First-principles data

RbNi2P2 in I4/mmm / DFT-r2SCAN / phonon-limited resistivity at 300 K along the most conductive direction (r2SCAN): 19.39 μΩ cm / r2SCAN electrical resistivity anisotropy ratio (max/min): 33.50 / r2SCAN electron-phonon resistivity at 77 K in the Ziman approximation: 4.68 μΩ cm / r2SCAN phonon-limited TCR at 300 K: 0.367 % per K / Drude relaxation time at 300 K (r2SCAN): 7.5 fs / r2SCAN plasma frequency: 4.77 eV